Zr$_4$SbAs$_2$P (space group P$\bar{6}$m2)
functional: r²SCAN
minimum zirconium–arsenic bond distance d$_{min}$: 2.67 Å
minimum zirconium–phosphorus bond distance d$_{min}$: 2.76 Å
minimum zirconium–antimony bond distance d$_{min}$: 2.95 Å

CrO$_2$Cl$_2$ (space group P2$_1$)
functional: r2SCAN+rVV10
minimum chromium–oxygen bond distance d$_{min}$: 1.56 Å
minimum chromium–chlorine bond distance d$_{min}$: 2.10 Å